First-principles data

Crystal	Theory	Remark	Result
amorphous Hf51Si38Al11 oxide	r2SCAN with HSE06's shift	a learned potential made the glass	calculated E_Tauc 6.01 eV; n (λ = 633 nm) 1.823
amorphous Ta62Al27Ba11 oxide	r2SCAN+rVV10	a learned potential made the glass	gravimetric density 6.483 g cm⁻³; Young modulus 85.5 GPa; mean cation coordination number 5.61; average bond length 2.075 Å; formation energy relative to the pure elements -3.12 eV/atom
a-Fe₆₁Co₁₄Ga₁₄Ta₁₁	r²SCAN	a learned potential made the glass	gravimetric density 9.315 g cm⁻³; average coordination number Z 12.4; average bond length 2.624 Å; formation energy relative to the pure elements 0.0498 eV/atom
amorphous Ge47S28Se25	r2SCAN with HSE06's shift	a learned potential made the glass	n (λ = 1550 nm) 3.032
Si30.3B5.2Ca1.9O46.9N15.6 glass	r2SCAN with HSE06's shift	a learned potential made the glass	calculated E_Tauc 5.63 eV; n (λ = 633 nm) 1.608
melt-quenched amorphous Te₄₄Ge₄₂Sb₁₄	r2SCAN with HSE06's shift	a learned potential made the glass	n (λ = 1550 nm) 4.927
a-Fe₇₁Ni₁₄Y₈Zr₇	r²SCAN	a learned potential made the glass	gravimetric density 7.301 g cm⁻³; average coordination number Z 12.4; average bond length 2.697 Å; formation energy relative to the pure elements 0.0434 eV/atom
amorphous Ti47Hf30Al23 oxide	r²SCAN	a learned potential made the glass	total dielectric constant (electronic + ionic) 19.1
melt-quenched amorphous Te₆₅As₂₇Ge₈	r2SCAN+D3	a learned potential made the glass	energy of formation (E_form) 0.0934 eV/atom
melt-quenched amorphous ZnO–HfO₂–Ga₂O₃ (55.6 mol% ZnO, 33.3 mol% HfO₂, 11.1 mol% Ga₂O₃)	r2SCAN+rVV10	a learned potential made the glass	gravimetric density 6.866 g cm⁻³; Young modulus 104 GPa; mean cation coordination number 4.83; average bond length 2.007 Å; formation energy relative to the pure elements -2.44 eV/atom
amorphous Si77Y18B5 oxide	r²SCAN	a learned potential made the glass	total dielectric constant (electronic + ionic) 5.86
melt-quenched amorphous Te₅₈Ga₂₈Ge₁₄	r2SCAN with HSE06's shift	a learned potential made the glass; this method failed a lab check: Tauc gap, between like materials	calculated E_Tauc 0.892 eV